Si DB backed by three C atoms near the interface of SiO2 with the polar faces of 4H-SiC, interface model 3, 0.6 Å into the 4H-SiC from interface 1, the Si face, (0001), of 4H-SiC against SiO2, total charge 0, reaction: Si-H → bare Si + H in a nearby bond by RPBE (remark: one path at one site in one model; the bonds that change differ from those named; the same calculation in HSE06 missed its lab check) -> forward barrier 4.14 eV, reverse barrier 0.32 eV, reaction energy (final less initial state) 3.82 eV
a Si dangling bond (backed by two Si and one O) near the interface of SiO2 on Si(001), 1.2 Å into the Si from interface 1, total charge 0, reaction: Si• + HF → Si-F + H by LC-ωPBE (remark: one path at one site in one model; the released atom ends up bonded, not free; not checked against measurements) -> forward barrier 1.14 eV, reverse barrier 2.14 eV, reaction energy (final less initial state) -1.00 eV
SiO2 on strained Si0.75Ge0.25(110), lattice-matched in-plane to Si, Si dangling bond (backed by three Si, a centre of the Pb family) near the interface, 0.7 Å into the Si0.75Ge0.25 from interface 2, total charge 0, reaction: Si-H → bare Si + H in a nearby bond by DFT (r2SCAN) (remark: one path at one site in one model; the same calculation in HSE06 missed its lab check) -> forward barrier 2.64 eV, reverse barrier 0.67 eV, reaction energy (final less initial state) 1.97 eV